Calculated properties

## Ta/Cu(111) (single adatom, B step, triangular microfacet)
r2SCAN+rVV10 results
remark: the adatom is metastable, as it's lower once it enters or rearranges the surface; functionals disagree on its spin
distance to the nearest Cu atom (at the step's foot): 2.46 Å
Bader charge (at the step's foot): 0.85 e
magnitude of its Hirshfeld spin moment (at the step's foot): 1.05 μB

## Ge(100)-(2×1):H with one H per dimer atom, reaction Ge-H* + SiH2Cl2 → Ge-SiH2Cl* + HCl, supercell area of 1.28 nm²
ωB97M-V//r2SCAN+rVV10 results
remark: r2SCAN+rVV10 missed its lab check on barriers
activation barrier (from the adsorbed state): 1.97 eV
transition-state energy (relative to the separated reactants): 1.56 eV

## surface reaction CH3CH(a) → CH3(a) + CH(a) over Si-terminated PtSi(011) (axes b < a < c)
rev-vdW-DF2 results
C-C distance in the transition state (breaking bond): 2.07 Å
magnitude of the transition state's imaginary frequency (rigid slab): 487 cm-1
net Bader charge on the adsorbate in the transition state: -1.10 e
zero-point correction to the forward barrier: -0.11 eV

## bare Mo(110), reaction C6H9* + H2 → hexyne + H* at a full inhibitor layer of 3-hexyne (bound by hexyne → C6H9* + ½ H2; 3.3 per nm²), 1.54 nm² cell
RPBE//r2SCAN+rVV10 results
remark: r2SCAN+rVV10 missed its lab check on layers' densities and losses; the reference surface relaxed to a lower form
reaction energy (from the separated reactants to the adsorbed products): -0.79 eV
reaction energy (from the separated reactants to the separated products): -0.63 eV
desorption energy of the gaseous product: 0.16 eV

## gas-phase reaction Zr(NMe2)4 + NH3 → Zr(NH2)(NMe2)3 + HNMe2
PBE0-D3(BJ) results
magnitude of the transition state's imaginary frequency: 1204 cm-1
N-H distance in the transition state (breaking bond): 1.270 Å
Zr-N distance in the transition state (breaking bond): 2.298 Å
N-H distance in the transition state (forming bond): 1.314 Å
Zr-N distance in the transition state (forming bond): 2.328 Å

## InGaZnO4 (R3m) with Hf on 6.25% of the Ga sites (7.7×10²⁰ cm⁻³), crystal with Ga and Zn in separate layers, periodic array of neutral dopants, at the undoped r2SCAN lattice, no spin-orbit coupling
DFT (r2SCAN) results
remark: the same calculation in HSE06 missed its lab check
optical effective mass along c (undoped host with as many electrons in rigid bands): 0.395 m_e
optical effective mass perpendicular to c (undoped host with as many electrons in rigid bands): 0.389 m_e

## LaAlO3 (perovskite), stress-free, space group Imma, pseudocubic axes a ≤ b ≤ c
DFT (PBEsol) results
remark: not checked against measurements
mean bond angle at the anions that join octahedra: 168.2 degrees
largest deviation of a cell angle from 90°: 0.3 degrees

## amorphous HfO2 with 6.7 OH/nm², tricarbonyl(trimethylenemethane)ruthenium adsorbed on a full inhibitor layer of trimethoxy(propyl)silane (bound by Si(nPr)(OMe)3 + H* → SiC5H13O2* + CH4O; 2.5 per nm²), less one molecule per cell,, supercell area of 1.19 nm²
ωB97M-V//r2SCAN+rVV10 results
remark: not checked against measurements; one patch of a glass that a learned potential made
molecular adsorption energy (negative if bound): -0.73 eV

## amorphous InGaZnO4 (a-InGaZnO4), O atom (bonded to 1 Ga and 2 Zn; 3.92 Å from the defect) at an O vacancy holding one H (charge -1; as H on metal; the missing O was bonded to 2 In and 1 Zn; nearest metals In at 1.9 Å, Zn at 2.2 Å, In at 2.2 Å, Ga at 3.3 Å and Ga at 3.6 Å)
DFT (r2SCAN) results
remark: such values missed their lab check; a learned potential made the glass; it may ionize in a larger cell; metals trap two of the electrons, and in HSE06 such forms are almost never as stable as charge +1; includes a lasting rearrangement of the glass
quadrupole coupling C_Q of ¹⁷O: 4.72 MHz
field-gradient asymmetry η: 0.30

## wurtzite-type GaN with zinc substituted on 8.33% and tantalum on 4.17% of the cation sites, stress-free, one Ga42Zn4Ta2N48 SQS, most favourable unconstrained ferroelectric reversal path identified in a cell of 48 f.u.
HSE06 on r2SCAN+rVV10 geometries results
remark: not checked against measurements
switching barrier: 104.6 meV per formula unit

## a free-standing (-101) film of 8 cation layers cut from monoclinic (P21/c) Hf0.5Zr0.5O2, Hf and Zr in alternate planes, with 1 NH3 taken up on each face per 35 Å² cell
r2SCAN+rVV10 results
remark: not checked against measurements; sensitive to the arrangement of H; the k-mesh can miss a band edge
ionisation energy (mean of both faces): 4.41 eV

## cesium–osmium neutral-atom pair in isolation, lowest electronic state identified
scalar-relativistic r2SCAN results
energy of the next electron configuration found above the lowest (0.4 Å apart): 0.67 eV
energy of the next electron configuration found above the lowest (0.5 Å apart): 0.96 eV
energy of the next electron configuration found above the lowest (0.6 Å apart): 0.39 eV
energy of the next electron configuration found above the lowest (0.7 Å apart): 0.75 eV
energy of the next electron configuration found above the lowest (0.8 Å apart): 0.46 eV
energy of the next electron configuration found above the lowest (0.9 Å apart): 0.92 eV

## C2H2* → 2 CH* on N-precovered Rh(111) (4.0 N/nm²), A = 1.01 nm²
optB88-vdW//rev-vdW-DF2 results
remark: the same calculation in rev-vdW-DF2 missed its lab check on clean surfaces' barriers; the saddle has no imaginary mode on a rigid slab; any barrier to entering the layer is left out; DFT didn't follow the whole path
energy of the transition state relative to the gas-phase reactant: -1.71 eV

## a-In–Ga–Zn–O with cation ratio In:Ga:Zn = 2:3:1, Ga atom (bonded to 4 O; 3.00 Å from the defect) at an O vacancy holding two H (charge 0; as two H on metals; the missing O was bonded to 1 In and 2 Ga; nearest metals Ga at 1.8 Å, In at 2.1 Å, Ga at 2.5 Å, Zn at 3.3 Å and Ga at 3.4 Å)
LAK on r2SCAN geometries results
remark: such values missed their lab check; a learned potential made the glass
quadrupole coupling C_Q of ⁷¹Ga: -22.2 MHz

## the reaction AlH(CH3)2* → Al(CH3)2* + H* on Al/Ir-terminated IrAl(110)
harmonic transition-state theory on RPBE//rev-vdW-DF2 results
remark: it probably has a faster way to split
log10 of the backward rate constant in s⁻¹ (300 °C, per site at unit coverages): 12.0
log10 of the reaction probability per collision from the gas (300 °C): 0.0

## the reaction AlCpI2* → AlCpI* + I* on Al-terminated Al3Ta(110)
rev-vdW-DF2 results
remark: this method missed its lab check; the top lies below the separated reactants or products
activation barrier from the adsorbed reactant: 0.25 eV
energy of the transition state relative to the gas-phase reactant: -2.35 eV

## Σ21 (4-21)[11-2] symmetric tilt grain boundary in fcc Au
LAK + Landauer transport results
remark: the same calculation in r2SCAN missed its lab check
specific resistance: 0.237 fΩ m²
mean electron reflection probability: 17.3 %
Landauer conductance per area: 0.7310 ×10¹⁵ S/m²

## SiBr3CH3* dissociation to SiBr3* + CH3* on Si-terminated TiSi2 (C54) (111)
optB88-vdW//rev-vdW-DF2 results
remark: not checked against measurements
reaction energy (each species adsorbed separately): -0.24 eV

## Zr-doped rutile TiO2 (1 Zr replacing Ti in 8 formula units), (110) thin film strained to match IrO2 in plane, space group P1, a ≤ b in the ideal rutile setting
DFT (LDA) results
remark: not checked against measurements; for one orientation of the dopants
lattice constant a: 4.465 Å
lattice constant b: 4.467 Å
lattice constant c: 3.140 Å
volume per formula unit: 31.31 Å³
largest deviation of a cell angle from 90°: 0.2 degrees

## the gas-phase reaction SiMe3(NHSiMe3) + H2O → SiMe2(NHSiMe3)(OH) + CH4
CCSD(T)//PBE0-D3(BJ) results
reaction enthalpy at 298 K: -112.6 kJ/mol

## cobalt disilicide, (223)-oriented surface, fluorite-type, no reconstruction, stoichiometric stepped surface with (111) terraces ending in a full Si-Co-Si layer, edge termination ranked second in stability by PBEsol at the midpoint of the chemical potential range, minimum coordination number 5 (on Si)
DFT (PBEsol) results
remark: not checked against measurements
surface energy: 2.0 J/m²

## a single W adatom on Ir(100)
transition-state theory on PBEsol with r2SCAN+rVV10's prefactor results
remark: the same calculation in r2SCAN+rVV10 missed its lab check on barriers; the prefactor is assumed, and may be tenfold off
rate per path of exchange with a surface atom (25 °C): 5.9e-07 s⁻¹
rate per path of exchange with a surface atom (100 °C): 0.0032 s⁻¹
rate per path of exchange with a surface atom (250 °C): 59 s⁻¹
rate per path of exchange with a surface atom (400 °C): 14000 s⁻¹

## zircon-type ZrSiO4, Y atom occupying a Zr lattice site (YZr), growth conditions chosen to minimise the dopant's formation energy, chemical potentials of -8.33 eV (Y) and -9.04 eV (Zr) referenced to the elements
r2SCAN with HSE06 band edges results
remark: not checked against measurements
formation energy with Fermi level at valence band top (charge +1): 2.35 eV
formation energy with Fermi level at valence band top (charge -1): 2.93 eV
formation energy with Fermi level in mid gap: -0.29 eV

## gaseous bis(cyclopentadienyl)osmium (OsCp2), C atom (bonded to H, 2 C and Os; one of 10 alike), free gas-phase molecule
r2SCAN on r2SCAN+rVV10 geometries results
Bader charge of C (ground state): -0.20 e
Bader charge of C (with the core hole, counting its charge): -1.20 e